DFT results

At the DFT (r2SCAN) level, monoclinic Fe8Co2Cu(201) surface (No. 12) shows a workfunction of 4.09 eV. At the DFT (r2SCAN) level, the (20-1) surface of V5Te4 (C2/m) shows a workfunction of 4.09 eV. At the DFT (r2SCAN) level, tetragonal CaNi2As2(105) surface (No. 139) (no spin) shows a workfunction of 3.50 eV. At the r2SCAN+rVV10 level, monoclinic Rb3Hg4Bi2(31-3) surface (No. 12) shows a workfunction of 3.27 eV. At the DFT (r2SCAN) level, tetragonal Fe5Ge(110) surface (No. 123) shows a workfunction of 4.69 eV. According to DFT (r2SCAN), hexagonal ScMn6GaGe5(0001) surface (No. 187) has a workfunction of 4.63 eV. At the DFT (r2SCAN) level, the (1-20) surface of Fe7Co4Ga (P-1) shows a workfunction of 4.80 eV. At the DFT (r2SCAN) level, rhombohedral CoMnN2(11-26) surface (No. 166) shows a workfunction of 5.46 eV.